Simulation summary

Formula, Space group, Case, Method, Remark, Result
m-HfO₂, -, "Sc-Y pair (ScHf–YHf), charge -1, spin 1/2, about C1 symmetry, nucleus: Y with 7 O at 2.18 to 2.37 Å, part of the defect, 3.63 Å from the atom with the most spin", DD-PBE0 on HSE06 geometries, this charge is never the stable one, Voronoi spin population of the atom -0.001 electrons
C, Fd-3m, "B on C's site next to Sn on C's site, charge 0, spin 1/2, about C3v symmetry, nucleus: Sn with 6 C at 1.89 to 2.56 Å and 1 B at 1.94 Å, part of the defect, 1.94 Å from the atom with the most spin", PBEsol on HSE06 geometries, -, Voronoi spin population of the atom 0.146 electrons
4H-SiC, P63mc, "Mo on Si's site, 4H polytype, charge -1, spin 3/2, on the quasi-cubic site of Si, about Cs symmetry, nucleus: Si with 4 C at 1.83 to 1.89 Å, 3.12 Å from the atom with the most spin, mean of 2 alike", r2SCAN on HSE06 geometries, -, Voronoi spin population of the atom 0.036 electrons
diamond cubic Si, Fd-3m, "Au on Si's site next to interstitial vanadium (V, which isn't a vacancy), charge +1, spin 1/2, about C2v symmetry, nucleus: Si with 4 Si at 2.33 to 2.42 Å and 1 V at 2.47 Å, 2.47 Å from the atom with the most spin, mean of 2 alike", HSE06 hybrid DFT, the ground state is unsure; may be spin-contaminated, Voronoi spin population of the atom 0.021 electrons; net s-electron spin within the atom's projector augmented-wave sphere -0.006 electrons; p contribution to the site's PAW-sphere spin magnetisation -0.015 electrons; d contribution to the site's PAW-sphere spin magnetisation 0.012 electrons
Ge-I, -, "Mn interstitial (Mnᵢ), at the measured lattice, charge +1, spin 2, about C3v symmetry, nucleus: Ge with 4 Ge at 2.43 to 2.44 Å, 5.02 Å from the atom with the most spin, mean of 3 alike", r2SCAN on HSE06 geometries, -, Voronoi spin population of the atom 0.015 electrons
hexagonal La₂O₃, -, "Al-Y pair (AlLa–YLa), charge +1, spin 1/2, about C1 symmetry, nucleus: Y with 7 O at 2.25 to 2.61 Å, part of the defect, 2.47 Å from the atom with the most spin", DD-PBE0 on HSE06 geometries, "a lower, rearranged state exists", Voronoi spin population of the atom -0.009 electrons
zinc-blende GaP, -, "N-S pair (NP–SP), charge 0, spin 1/2, about Cs symmetry, nucleus: Ga with 3 P at 2.34 to 2.35 Å and 1 S at 2.40 Å, 4.31 Å from the atom with the most spin", HSE06 hybrid DFT, this charge is never the stable one, Voronoi spin population of the atom 0.038 electrons; net s-electron spin within the atom's projector augmented-wave sphere 0.012 electrons; p contribution to the site's PAW-sphere spin magnetisation 0.018 electrons; d contribution to the site's PAW-sphere spin magnetisation 0.003 electrons
m-ZrO₂, -, "Ni replacing Zr (NiZr), charge 0, spin 1, about C1 symmetry, nucleus: Zr with 7 O at 2.05 to 2.28 Å, 3.87 Å from the atom with the most spin", DD-PBE0 on HSE06 geometries, "a lower, rearranged state exists", Voronoi spin population of the atom -0.011 electrons
ZrSiO4, I41/amd, "F on O's site next to a vacancy of Zr, charge 0, spin 1/2, about C1 symmetry, nucleus: Si with 4 O at 1.60 to 1.69 Å, 1.69 Å from the atom with the most spin", PBEsol on HSE06 geometries, this charge is never the stable one, Voronoi spin population of the atom -0.006 electrons
2H-AlN, -, "C-Hf pair (CN–HfAl), charge -1, spin 1/2, about Cs symmetry, nucleus: Hf with 1 C at 2.05 Å and 3 N at 2.06 to 2.14 Å, part of the defect and with the most spin", r2SCAN on HSE06 geometries, -, Voronoi spin population of the atom 0.266 electrons
rutile SnO₂, "P4₂/mnm, tetragonal", "Cr replacing Sn (CrSn), charge +2, spin 1, about C2v symmetry, nucleus: Sn with 6 O at 2.05 to 2.16 Å, 3.73 Å from the atom with the most spin, mean of 4 alike", PBEsol on HSE06 geometries, -, Voronoi spin population of the atom 0.002 electrons
β-Si₃N₄, -, "Mg-P pair (MgSi–PSi), charge +1, spin 1, about C1 symmetry, nucleus: Si with 4 N at 1.71 to 1.74 Å, 4.57 Å from the atom with the most spin", HSE06 hybrid DFT, -, Voronoi spin population of the atom -0.002 electrons; net s-electron spin within the atom's projector augmented-wave sphere -0.003 electrons; p contribution to the site's PAW-sphere spin magnetisation -0.009 electrons; d contribution to the site's PAW-sphere spin magnetisation 0.005 electrons
β-Ga₂O₃, -, "Li replacing Ga (LiGa), charge +1, spin 3/2, on the Ga site with 4 O at a mean 1.84 Å, about Cs symmetry, nucleus: Ga with 6 O at 1.93 to 2.06 Å, 4.39 Å from the atom with the most spin, mean of 2 alike", PBEsol on HSE06 geometries, the ground state is unsure, Voronoi spin population of the atom -0.005 electrons
zinc-blende GaAs, "F-43m, cubic", "S-vacancy pair (SAs–VGa), charge -1, spin 1/2, about Cs symmetry, nucleus: Ga with 4 As at 2.43 to 2.48 Å, 2.43 Å from the atom with the most spin, mean of 2 alike", HSE06 hybrid DFT, -, Voronoi spin population of the atom 0.008 electrons; net s-electron spin within the atom's projector augmented-wave sphere -0.002 electrons; p contribution to the site's PAW-sphere spin magnetisation 0.002 electrons; d contribution to the site's PAW-sphere spin magnetisation 0.004 electrons
low quartz (SiO₂), -, "B-Li pair (B_Si–Liᵢ), charge +1, spin 1/2, about C1 symmetry, nucleus: Si with 4 O at 1.60 to 1.63 Å, 3.45 Å from the atom with the most spin", DD-PBE0 on HSE06 geometries, -, Voronoi spin population of the atom 0.000 electrons
hexagonal GaN, -, "In-F pair (In_Ga–Fᵢ), charge 0, spin 1/2, about C1 symmetry, nucleus: F with 2 Ga at 1.86 to 2.01 Å, part of the defect, 2.19 Å from the atom with the most spin", r2SCAN on HSE06 geometries, this charge is never the stable one, Voronoi spin population of the atom 0.071 electrons
zircon-type HfSiO₄, -, "F-vacancy pair (FO–VO), charge 0, spin 1/2, about Cs symmetry, nucleus: O with 1 Si at 1.63 Å and 2 Hf at 2.13 to 2.24 Å, 2.97 Å from the atom with the most spin", r2SCAN on HSE06 geometries, this charge is never the stable one, Voronoi spin population of the atom 0.013 electrons
bixbyite In₂O₃, "Ia-3, cubic", "Ir replacing In (IrIn), charge +3, spin 3/2, on the In site with 6 O at a mean 2.18 Å, about S6 symmetry, nucleus: In with 6 O at 2.09 to 2.38 Å, 3.4 Å from the atom with the most spin, mean of 6 alike", PBEsol on HSE06 geometries, -, Voronoi spin population of the atom 0.013 electrons
zinc-blende InP, "F-43m, cubic", "C-C pair (CP–CP), charge +1, spin 1/2, about Cs symmetry, nucleus: In with 1 C at 2.35 Å, 2 P at 2.61 Å and 1 In at 3.08 Å, 3.75 Å from the atom with the most spin", HSE06 hybrid DFT, this charge is never the stable one, Voronoi spin population of the atom 0.085 electrons; net s-electron spin within the atom's projector augmented-wave sphere 0.032 electrons; p contribution to the site's PAW-sphere spin magnetisation 0.033 electrons; d contribution to the site's PAW-sphere spin magnetisation 0.010 electrons
ordered Hf₀.₅Zr₀.₅O₂, "Pc, monoclinic", "F-Ti pair (FO–TiHf), polar orthorhombic phase, Hf and Zr in alternate (001) planes, charge 0, spin 1/2, on the O site with 2 Hf and 1 Zr at a mean 2.11 Å, about C1 symmetry, nucleus: Zr with 7 O at 2.04 to 2.25 Å, 3.35 Å from the atom with the most spin", PBEsol on HSE06 geometries, -, Voronoi spin population of the atom 0.013 electrons
rutile GeO2, P42/mnm, "Tc on Ge's site, charge +1, spin 1, about C2h symmetry, nucleus: Tc with 6 O at 1.91 to 1.94 Å, part of the defect and with the most spin", DD-PBE0 on HSE06 geometries, the ground state is unsure, Voronoi spin population of the atom 1.571 electrons
θ-Al₂O₃, -, "F-F pair (FO–FO), charge -1, spin 1/2, on the O site with 3 Al at a mean 1.83 Å and the O site with 3 Al at a mean 1.79 Å, about C1 symmetry, nucleus: Al with 2 O at 1.83 to 1.87 Å, 1 F at 1.98 Å and 1 Al at 2.46 Å, with the most spin", PBEsol on HSE06 geometries, -, Voronoi spin population of the atom 0.254 electrons
c-BN, -, "C-C pair (CB–CB), charge -1, spin 1/2, about C1 symmetry, nucleus: B with 4 N at 1.53 to 1.56 Å, 2.5 Å from the atom with the most spin", HSE06 hybrid DFT, this charge is never the stable one, Voronoi spin population of the atom 0.013 electrons; net s-electron spin within the atom's projector augmented-wave sphere 0.003 electrons; p contribution to the site's PAW-sphere spin magnetisation 0.008 electrons